First-principles data

HSE06 predicts that Hf_Al in alpha-Al2O3 (R-3c) (charge 0, spin 1/2, about C3 symmetry, nucleus: Al with 6 O at 1.86 to 2.00 Å, 2.78 Å from the atom with the most spin) (remark: the isotropic part lacks core polarization) has a principal ²⁷Al hyperfine coupling of smallest magnitude of -3.34 MHz, an intermediate-magnitude principal component of A(²⁷Al) of -6.76 MHz and a largest-magnitude principal value of the ²⁷Al hyperfine tensor of -6.76 MHz.